compound & space group & system & functional & remark & result \\
\hline
CsKMg$_2$Sb$_2$ & P4mm & neutral native Cs interstitial (Cs$_{i}$), supercell size: 24 atoms & HLE17 & - & calculated largest gap near E$_F$ 1.469 eV; calculated occupied-unoccupied gap 0.000 eV \\
MgZn$_4$Se$_4$Te & Imm2 & - & HSE12 & - & calculated energy band gap 2.46 eV \\
lanthanum scandate (LaScO$_3$) & P2$_1$/m & neutral vacant La site (VLa), supercell size: 30 atoms & HSE06 & - & mean radial displacement of the defect's first coordination shell (positive outward) 0.262 Å; largest displacement of a host atom 0.487 Å \\
Ti2GaC MAX phase & P63/mmc & Pt substituting for Ga, 1 in 8 & r2SCAN+rVV10 & - & ΔE$_{sub}$ 0.20 eV \\
HgZn$_2$S$_3$ & R3m & - & SevenNet-0 (machine-learned potential) & without LO-TO splitting & highest phonon wavenumber at q = 0 (without LO–TO splitting) 300 cm-1 \\
strontium zinc oxide (SrZnO$_2$) & Pnma & (010) surface, 5.0 Å slab & r2SCAN & - & ionisation energy 4.10 eV \\
W$_2$IrCo & P4/mmm & Fe at the Co position (FeCo), 1 of 8 replaced & SevenNet-0 (machine-learned potential) & - & ΔE$_{sub}$ 0.37 eV \\
lead metastannate (PbSnO$_3$) & C2/c & neutral vacant O site (VO) (site 2 of 3), 40-atom host supercell, chemical potentials taken from the elemental phases & LDA & doubtful: it includes the strain energy of another functional's geometry & E$_f$ 3.88 eV \\
TiNb$_5$Ta$_2$C$_6$ & Amm2 & - & r2SCAN & - & mass per unit volume 9.062 g/cm^3; average distance from each atom to its closest neighbor 2.159 Å; lattice constant a 4.459 Å; length of lattice vector b 8.861 Å; lattice parameter c 8.777 Å; average bond length from Ti to its 5 closest atoms 2.200 Å \\
MgY$_2$Au & P4/mmm & - & MACE-MPA-0 (machine-learned potential) & - & lowest zone-center optical phonon frequency (negative if imaginary) 70.70 cm-1 \\
wurtz-stannite copper zinc silicon sulfide & - & Ni at the Cu position (NiCu), 1 of 8 replaced & r2SCAN & - & net spin magnetisation per cell 1 Bohr magnetons; maximum local spin moment 0.853 Bohr magnetons \\
Y$_2$Cu$_3$InGa$_4$ & C222 & Zn at the Ga position (ZnGa) (site 1 of 3), 1 of 12 replaced & r2SCAN & - & ΔE$_{sub}$ 0.49 eV \\
La$_3$Rh$_9$B$_2$Ge & P$\bar{3}$m1 & neutral vacant Rh site (VRh) (14-fold site), 30-atom host supercell, chemical potentials taken from the elemental phases & SevenNet-l3i5 (machine-learned potential) & doubtful: it relaxed to a cell whose proportions differ from the given one's by over 8% & E$_f$ 1.05 eV \\
In7As3Sb4 & R3m & - & r2SCAN+rVV10 & - & enthalpy of formation -0.24 eV atom⁻¹ \\
MoVS$_2$Se$_2$ & P$\bar{6}$m2 & neutral Se-on-S antisite defect (Se$_{S}$), 24-atom host supercell, chemical potentials taken from the elemental phases & rVV10 & - & E$_f$ 0.47 eV \\
Y$_2$IrNi$_3$Ga$_4$ & C222 & Cu at the Ni position (CuNi) (4-fold site), 1 of 9 replaced & PBEsol & - & DOS within ~0.4 eV of E$_F$ 0.601 states/eV per atom \\